Calculated properties

With DFT-r2SCAN, we obtain for orthorhombic GeIr2O6 (space group Pmma) a formation enthalpy of -1.19 eV atom⁻¹.